First-principles data

RPBE//r2SCAN+rVV10 predicts that the ligand transfer F* + BBr3 → Br* + BFBr2, which hands Br to a top Hf atom (originally bonded to 5 F and 1 O) on F-covered amorphous HfO2 (6.7 F atoms/nm²) (in-plane supercell area: 1.19 nm2) (remark: r2SCAN+rVV10 missed its lab check on barriers; no saddle was found; one patch of a glass that a learned potential made; the surface is metastable, as it has a lower form) has an activation energy Ea, referenced to the adsorbed state of -0.63 eV.